Ag5Au3 (P2/m) by MACE-MPA-0 (machine-learned potential) => Voigt–Reuss–Hill shear modulus 25.64 GPa, polycrystalline Young's modulus (Hill) 70.66 GPa, Poisson's ratio (Hill) 0.378, aggregate compressional wave velocity V$_P$ 3.163 km s⁻¹, transverse acoustic velocity v$_T$ in polycrystalline form 1.401 km s⁻¹, Debye temperature (elastic) 179.8 K
Al4NP2Sb (P3m1) by PET-OMat-S (machine-learned potential) => Voigt–Reuss–Hill shear modulus 24.53 GPa, polycrystalline Young's modulus (Hill) 66.60 GPa, C$_{11}$ 97.41 GPa, C$_{12}$ 69.31 GPa, C$_{13}$ 53.28 GPa, C$_{33}$ 164.4 GPa
Cd2 Mg2 S3 Se1 (R$\bar{3}$m) by SevenNet-0 (machine-learned potential) => Voigt–Reuss–Hill shear modulus 26.90 GPa, polycrystalline Young's modulus (Hill) 71.37 GPa, maximum zone-centre vibrational frequency of the computational cell 316.7 cm-1, Poisson's ratio (Hill) 0.326, aggregate compressional wave velocity V$_P$ 4.732 km s⁻¹, transverse acoustic velocity v$_T$ in polycrystalline form 2.402 km s⁻¹
Au1 H3 K4 (Fmmm) by SevenNet-0 (machine-learned potential) => Voigt–Reuss–Hill shear modulus 5.91 GPa, polycrystalline Young's modulus (Hill) 15.36 GPa, Poisson's ratio (Hill) 0.300, aggregate compressional wave velocity V$_P$ 2.755 km s⁻¹, transverse acoustic velocity v$_T$ in polycrystalline form 1.472 km s⁻¹, Debye temperature (elastic) 162.9 K